Calculated properties

We ran rev-vdW-DF2 on InTeI in R$\bar{3}$m and found that its calculated lowest direct bandgap is 0.52 eV.
When MgB$_2$O$_4$ (magnesium metaborate) in I$\bar{4}$ is calculated with DFT-HSE06, the formation energy is -2.62 eV atom⁻¹.
We ran DFT-r2SCAN on SnRh$_3$CoFe in I4/mmm and found that its magnetization M is 1.24 Bohr magnetons per atom.
When LiAs$_5$O$_{12}$ in P2$_1$/m is calculated with r2SCANh, the density is 4.91 g/cm3 and the energy above the convex hull of competing phases is 39 meV/atom.
We ran DFT-HSE06 on TlSbTeSe in R3m and found that its calculated E$_g$ is 0.30 eV.
When LiAlS$_2$ (lithium aluminum disulfide) in Pmc2$_1$ is calculated with DFT-HSE06, the magnetization M is 0.00 Bohr magnetons per atom.
When Ba$_3$SiO$_3$ in Cmcm is calculated with DFT-r2SCAN, the mean atomic volume is 21.9 Å³ per atom.
We ran r2SCAN+U on Ba4MnO5 in P-1 and found that its mean atomic volume is 19.3 Å³ per atom.